Calculated properties

We ran PBE on La2MgCu2 [P4/mbm] and found that its net moment is 0.00 μB per atom.
When Na3NiO4 [P2/c] is calculated with r2SCAN+U (remark: the magnetic order is undecided), the net moment is 0.12 μB per atom.
We ran r2SCAN on CsAs2F7 [Fmm2] and found that its net moment is 0.00 μB per atom.
When ScCuSi [Pnma] is calculated with PBE, the net moment is 0.00 μB per atom.
We ran r2SCAN on RbBaBr3 [Pnma] and found that its net moment is 0.00 μB per atom.
We ran r2SCAN on Ta3W6As [P4/nmm] and found that its net moment is 0.00 μB per atom.
When Ba2SrTeO6 [R-3] is calculated with HSEsol, the net moment is 0.00 μB per atom.
When BaNi2Sb2 [C2/m] is calculated with r2SCAN, the net moment is 0.00 μB per atom.
When Hg3Te2At2 [R-3m] is calculated with r2SCAN+rVV10, the net moment is 0.00 μB per atom.
When LuNiAs [P63/mmc] is calculated with r2SCAN, the net moment is 0.00 μB per atom.
When MoP2O8 [C2] is calculated with r2SCAN+U, the net moment is 0.00 μB per atom.
When Rh5Be4Ge [R-3m] is calculated with r2SCAN, the net moment is 0.00 μB per atom.
We ran PBE on W2B [I4/mcm] and found that its net moment is 0.00 μB per atom.
We ran r2SCAN+U on Rb3Fe2F7 [I4/mmm] and found that its net moment is 0.00 μB per atom.
We ran PBE0 on CsF3 [R-3m] and found that its net moment is 0.00 μB per atom.
When Hf2Ta2O9 [P-1] is calculated with PBE, the net moment is 0.00 μB per atom.
When Sr3PtCu2As3 [P-62m] is calculated with r2SCAN+rVV10, the net moment is 0.00 μB per atom.
We ran r2SCAN+rVV10 on RhTe6I3 [R-3c] and found that its net moment is 0.00 μB per atom.
We ran r2SCAN on Ti2Ge3O10 [Cm] and found that its net moment is 0.00 μB per atom.
When Ca6MgCd2 [Immm] is calculated with r2SCAN, the net moment is 0.00 μB per atom.
When cubic spinel NiRh2O4 is calculated with r2SCAN, the net moment is 0.00 μB per atom.
When FeVO3 [C2/m] is calculated with r2SCAN+rVV10, the net moment is 0.60 μB per atom. When FeVO3 (phase not stated) is measured, the saturation moment per atom is 0.03 μB (4.2 K, at 11 kG, weak net moment, vibrating coil magnetometer).
When Ca3La2Sn3 [P63/mcm] is calculated with r2SCAN+rVV10, the net moment is 0.00 μB per atom.
We ran r2SCAN+rVV10 on MoOBr4 [I4] and found that its net moment is 0.00 μB per atom.
When SiIF3 [P21/m] is calculated with r2SCAN+D4, the net moment is 0.00 μB per atom.
We ran r2SCAN on YAgTe2 [Fd-3m] and found that its net moment is 0.00 μB per atom.
We ran r2SCAN on LaCu2O4 [C2/c] (remark: the magnetic order is undecided) and found that its net moment is 0.00 μB per atom.
When Ca4Mn3SnO12 [P21/c] is calculated with r2SCAN+U (remark: the magnetic order is undecided), the net moment is 0.15 μB per atom.
When Na5InS4 [P21] is calculated with r2SCAN, the net moment is 0.00 μB per atom.
When MgNiFeO4 [Imma] is calculated with r2SCAN+U, the net moment is 0.00 μB per atom.
When Ag2Pd3O8 [Cm] is calculated with PBEsol, the net moment is 0.00 μB per atom.
When Ruddlesden–Popper Sr3Fe2O5F2 is calculated with r2SCAN+U, the net moment is 0.00 μB per atom.